{"formula": "CoFeBi2O8", "sg": "Cmmm", "case": "at 3 GPa", "xc": "LAK", "net magnetic moment [μB/atom]": 0.43}
{"formula": "Pb3GeSe4", "sg": "R-3m", "xc": "PET-OMAD-S (machine-learned potential)", "elastic constant C44 [GPa]": 44.71, "Poisson's ratio (Hill average)": 0.293, "longitudinal speed of sound in a polycrystal [km/s]": 3.272, "transverse speed of sound in a polycrystal [km/s]": 1.772, "elastic Debye temperature [K]": 197.2}
{"formula": "GaAlPAs", "sg": "P3m1", "xc": "PBEsol", "volume [Å³/atom]": 21.5}
{"formula": "copper cobalt tin sulfide (Cu4CoSn2S7)", "sg": "C2", "xc": "PBEsol", "remark": "not the ground state", "volume [Å³/atom]": 19.0}
{"formula": "BC2V6", "sg": "R-3", "case": "-0.5% biaxial strain in the (0001) plane", "xc": "r2SCAN", "density of states within about 0.2 eV of the Fermi level [states/eV per atom]": 0.702, "energy relative to the unstrained cell [meV/atom]": 0.921, "mean in-plane stress, positive in tension [GPa]": -2.669}
{"formula": "C4H3N3", "sg": "Pc", "case": "under 3 GPa", "xc": "rVV10", "calculated smallest direct gap [eV]": 4.154}
{"formula": "K2FeFCl4", "sg": "P4/mmm", "xc": "PBEsol", "remark": "not the ground state", "largest spin moment on one atom [μB]": 3.923}
{"formula": "Ca2Sr2SiGe", "sg": "P-4m2", "xc": "PBEsol", "remark": "doubtful", "mean electron effective mass [m_e]": 0.45}